Simulation summary

| formula | symmetry | theory | result |
|---|---|---|---|
| ordered LaSe0.5S0.5 | R-3m | r²SCAN+rVV10 | occupied S 3p band center relative to the Fermi level -4.76 eV |
| GdNi2P2 | I4/mmm | r2SCAN meta-GGA | occupied P 3p band center relative to the Fermi level -5.20 eV |
| Y4Nb2In3C3 | C2/c | r2SCAN meta-GGA | occupied In 5p band center relative to the Fermi level -2.13 eV; n(C 2p) per atom summed over filled states 3.2; occupied C 2p band center relative to the Fermi level -2.92 eV |
| Nb3C2As | P6_3/mmc | r2SCAN meta-GGA | occupied As 4p band center relative to the Fermi level -4.15 eV |
| Y2AsSe | P4/mmm | r2SCAN meta-GGA | occupied Se 4p band center relative to the Fermi level -5.15 eV |
| Y6InAs2Te3 | C2/m | r²SCAN+rVV10 | occupied Te 5p band center relative to the Fermi level -4.06 eV |
| La6BiSb2Se3 | C2/m | r²SCAN+rVV10 | occupied Bi 6p band center relative to the Fermi level -2.24 eV; n(Sb 5s) per atom summed over filled states 1.5; occupied Sb 5s band center relative to the Fermi level -9.21 eV; n(Sb 5p) per atom summed over filled states 3.7; occupied Sb 5p band center relative to the Fermi level -2.38 eV; n(Se 4p) per atom summed over filled states 4.5 |
| Ag2InTe3 | Cc | r²SCAN+rVV10 | occupied Te 5s band center relative to the Fermi level -11.06 eV; n(Te 5p) per atom summed over filled states 4.5; occupied Te 5p band center relative to the Fermi level -2.42 eV |
| Tl5Te3 | I4/mcm | r²SCAN+rVV10 | occupied Te 5p band center relative to the Fermi level -1.81 eV |
| La6GeSe3S2 | C2/m | r²SCAN+rVV10 | occupied Ge 4p band center relative to the Fermi level -1.50 eV; n(Se 4p) per atom summed over filled states 4.5; occupied Se 4p band center relative to the Fermi level -4.19 eV; n(S 3p) per atom summed over filled states 4.5; occupied S 3p band center relative to the Fermi level -4.63 eV |
| Ba2PdPaS5 | Cmc2_1 | r²SCAN+rVV10 | occupied Pa 5f band center relative to the Fermi level -2.00 eV; n(S 3p) per atom summed over filled states 4.8; occupied S 3p band center relative to the Fermi level -2.90 eV |
| YbAuSb | P6_3mc | r2SCAN meta-GGA | occupied Sb 5s band center relative to the Fermi level -10.57 eV; n(Sb 5p) per atom summed over filled states 3.7; occupied Sb 5p band center relative to the Fermi level -3.91 eV |
| CoGa2Se4 | P-3m1 | r²SCAN+rVV10 | occupied Se 4p band center relative to the Fermi level -4.04 eV |
| PbTaSe2 | P-6m2 | r2SCAN meta-GGA | occupied Se 4p band center relative to the Fermi level -3.72 eV |
| Sc3TiAs4 | Cmmm | r2SCAN meta-GGA | occupied As 4p band center relative to the Fermi level -3.23 eV |
| Pt2InSe3 | P-3m1 | r2SCAN meta-GGA | occupied Se 4p band center relative to the Fermi level -4.44 eV |
| Y4SbTe7 | P-4m2 | r²SCAN+rVV10 | occupied Te 5s band center relative to the Fermi level -11.69 eV; n(Te 5p) per atom summed over filled states 4.4; occupied Te 5p band center relative to the Fermi level -3.34 eV |
| Mn3InSb5 | P6/mmm | r2SCAN meta-GGA | occupied Sb 5s band center relative to the Fermi level -9.34 eV; n(Sb 5p) per atom summed over filled states 3.4; occupied Sb 5p band center relative to the Fermi level -3.19 eV |
| YbMg2Sb2 | P-3m1 | r²SCAN+rVV10 | occupied Sb 5p band center relative to the Fermi level -3.16 eV |
| InSb2Te | P4/mmm | r²SCAN+rVV10 | occupied Sb 5p band center relative to the Fermi level -3.18 eV; n(Te 5s) per atom summed over filled states 1.7; occupied Te 5s band center relative to the Fermi level -11.72 eV; n(Te 5p) per atom summed over filled states 4.2; occupied Te 5p band center relative to the Fermi level -3.40 eV |
| TlCuMnS3 | P2_1/m | r2SCAN meta-GGA | occupied Mn 3d band center relative to the Fermi level -3.67 eV; n(S 3p) per atom summed over filled states 4.7; occupied S 3p band center relative to the Fermi level -3.46 eV |
| In2Ta3Se6 | P-6m2 | r²SCAN+rVV10 | occupied Se 4p band center relative to the Fermi level -3.60 eV |
| La6Ge2SiSe3 | C2/m | r²SCAN+rVV10 | occupied Ge 4p band center relative to the Fermi level -0.80 eV; n(Si 3p) per atom summed over filled states 3.1; occupied Si 3p band center relative to the Fermi level -0.79 eV; n(Se 4p) per atom summed over filled states 4.6; occupied Se 4p band center relative to the Fermi level -3.41 eV |
| CrTa2SeS5 | Cm | r²SCAN+rVV10 | occupied S 3p band center relative to the Fermi level -3.52 eV |
| Na4Ce3MnS8 | R-3m | r2SCAN meta-GGA | occupied S 3p band center relative to the Fermi level -2.65 eV |
| Na3BaYb2BiSb2 | Amm2 | r²SCAN+rVV10 | occupied Bi 6s band center relative to the Fermi level -10.90 eV; n(Bi 6p) per atom summed over filled states 4.5; occupied Bi 6p band center relative to the Fermi level -2.29 eV; n(Sb 5s) per atom summed over filled states 1.5; occupied Sb 5s band center relative to the Fermi level -9.23 eV; n(Sb 5p) per atom summed over filled states 4.3 |
| La6P5Te | C2/m | r²SCAN+rVV10 | occupied Te 5s band center relative to the Fermi level -11.68 eV; n(Te 5p) per atom summed over filled states 4.3; occupied Te 5p band center relative to the Fermi level -3.45 eV |
| Y6Bi3As2Te | C2/m | r²SCAN+rVV10 | occupied As 4s band center relative to the Fermi level -11.09 eV; n(As 4p) per atom summed over filled states 4.0; occupied As 4p band center relative to the Fermi level -3.07 eV; n(Te 5s) per atom summed over filled states 1.6; occupied Te 5s band center relative to the Fermi level -12.65 eV; n(Te 5p) per atom summed over filled states 4.5 |
| LaSnTe | I4/mmm | r²SCAN+rVV10 | occupied Sn 5p band center relative to the Fermi level -1.95 eV; n(Te 5s) per atom summed over filled states 1.6; occupied Te 5s band center relative to the Fermi level -10.64 eV; n(Te 5p) per atom summed over filled states 4.4; occupied Te 5p band center relative to the Fermi level -2.34 eV |
| La2CuSnSe5 | Cmc21 | r²SCAN+rVV10 | occupied Sn 5s band center relative to the Fermi level -6.34 eV; n(Sn 5p) per atom summed over filled states 1.8; n(Se 4p) per atom summed over filled states 4.6; occupied Se 4p band center relative to the Fermi level -3.07 eV |
| CaCeCuS4 | P2_1/m | r2SCAN meta-GGA | occupied S 3p band center relative to the Fermi level -3.08 eV |
| Y5As4S | I4/m | r2SCAN meta-GGA | occupied S 3p band center relative to the Fermi level -4.86 eV |